First-principles data

crystal, symmetry, method, remark, result
HfTaCAs, P-3m1, DFT-r2SCAN, -, bulk modulus K 206 GPa
Mg2AgGa2, P4/mbm, DFT-r2SCAN, -, plasma energy ħω_p 6.22 eV; r.m.s. Fermi speed 9.75 ×10⁵ m/s; λ × ρ0 13.2 ×10⁻¹⁶ Ω m²; minimum unscreened plasma frequency 5.49 eV; largest principal plasma frequency 7.47 eV; ρ0λ along the best axis 9.82 ×10⁻¹⁶ Ω m²
rhombohedral NiFe(PO4)2, No. 146, r2SCAN+U, -, B/G 2.17; speed of sound (longitudinal) 6.85 km s⁻¹; sound velocity vT (shear mode) 3.66 km s⁻¹; mean sound speed 4.09 km s⁻¹; θD 535 K; minimum lattice thermal conductivity 1.5 W m⁻¹ K⁻¹
tetragonal Ti5Nb2Co2Zn, No. 127, DFT-r2SCAN, -, net spin moment 0.00 Bohr magnetons per atom
tetragonal Ga4SnSb2Te, No. 121, r2SCAN+rVV10, -, pressure coefficient of the band gap dE_g/dP 134 meV/GPa; calculated band gap volume deformation potential -6.85 eV; calculated dE_g^dir/d ln V -6.85 eV; bulk modulus 51.1 GPa
Na3Tl3PuBr8, R-3m, r2SCAN+rVV10, -, calculated minimum vertical gap between the valence and conduction bands 0.20 eV; calculated band gap with SOC 0.00 eV
monoclinic Rb3Nd2TbTe6, No. 12, r2SCAN+rVV10, -, VB1–VB2 splitting 0.00 eV
tetragonal La2Ni4GaSb3, No. 115, DFT-r2SCAN, -, unscreened free-electron (Drude) plasma energy 4.01 eV; minimum unscreened plasma energy over polarizations 3.26 eV; first (lowest) plasmon energy 14.76 eV; total solar absorptance of an opaque surface 49 %; T_vis of a 10 nm film 32 %; width of the photon-energy range with hyperbolic dispersion 0.00 eV
tetragonal LaCu4Zn2, No. 139, DFT-r2SCAN, -, Bader volume averaged over La sites 19.9 Å3; Bader volume averaged over Cu sites 14.8 Å3; Bader volume averaged over Zn sites 14.1 Å3
rhombohedral CaNiGaSi, No. 160, DFT-r2SCAN, -, plasma energy ħω_p 4.95 eV; r.m.s. Fermi speed 6.70 ×10⁵ m/s; λ × ρ0 14.5 ×10⁻¹⁶ Ω m²; minimum unscreened plasma frequency 4.34 eV; largest principal plasma frequency 5.23 eV; ρ0λ along the best axis 14.0 ×10⁻¹⁶ Ω m²
hexagonal BaFe2H6, No. 191, DFT-r2SCAN, -, reflectance at 450 nm 20 %; reflectance at 550 nm 24 %; reflectance at 633 nm 28 %; reflectance at 650 nm 29 %
monoclinic KAuPSe2S, No. 12, r2SCAN+rVV10, -, electric field gradient Vzz at Se 40.9 ×10²¹ V/m²; electric field gradient asymmetry η at the selenium nucleus 0.94; electric field gradient Vzz at S 19.2 ×10²¹ V/m²; electric field gradient asymmetry η at the sulfur nucleus 0.10; magnitude of e²qQ/h at the S site 32.1 MHz; highest ν_NQR(S) 16.1 MHz
rhombohedral ZrNi9Zn2, No. 166, DFT-r2SCAN, -, V/N 12.1 Å3/atom
hexagonal HfTi3In3, No. 176, DFT-r2SCAN, -, N(EF) including spin-orbit coupling 0.40 per eV per atom
orthorhombic Ce3AlS6, No. 36, DFT-r2SCAN, -, μ0M 0.14 T
monoclinic La5Se5S2, No. 12, r2SCAN+rVV10, -, heat of formation -2.37 eV per atom
hexagonal LaCu2Ga3, No. 191, DFT-r2SCAN, -, La 5d orbital occupancy per atom 2.3; EF-referenced center of mass of the occupied La 5d partial DOS -2.63 eV; La 4f orbital occupancy per atom 0.2; EF-referenced center of mass of the occupied La 4f partial DOS -1.87 eV; Cu 3d orbital occupancy per atom 9.7; EF-referenced center of mass of the occupied Cu 3d partial DOS -3.64 eV
triclinic C12H16O7, No. 2, r2SCAN+rVV10, -, mean net atomic charge of C from Bader analysis 0.59 e; mean net atomic charge of H from Bader analysis 0.06 e; mean net atomic charge of O from Bader analysis -1.15 e
rhombohedral Na2Sn(BO3)2, No. 148, DFT-r2SCAN, -, calculated direct band gap with SOC 4.74 eV
tetragonal thorium disilicide (ThSi2), No. 141, DFT-r2SCAN, "metallic, and in good metals electrons carry most of the heat", B/G 2.47; speed of sound (longitudinal) 4.69 km s⁻¹; sound velocity vT (shear mode) 2.41 km s⁻¹; mean sound speed 2.70 km s⁻¹; θD 293 K; minimum lattice thermal conductivity 0.71 W m⁻¹ K⁻¹
C24H24I2S2Si2, P-1, r2SCAN+rVV10 shifted to the HSE06 gap, -, principal refractive index at 589 nm (19° from b) 1.64; refractive index at 24° from [001] at a wavelength of 589 nm 2.09; refractive index n at 35° from [100] (λ = 589 nm) 2.71
rhombohedral Co3CuSb12, No. 148, DFT-r2SCAN, -, shortest Co–Sb distance 2.51 Å; shortest Cu–Sb distance 2.64 Å
monoclinic Ru2Ir3, No. 15, DFT-r2SCAN, -, N(EF) including spin-orbit coupling 0.93 per eV per atom; cohesive energy per atom with spin-orbit coupling (SOC) 6.31 eV per atom
SrMg2Sn2, I4/mmm, DFT-r2SCAN, -, dNN(Sn–Sn) 2.88 Å; shortest Mg–Sn distance 2.90 Å; shortest Sr–Sn distance 3.67 Å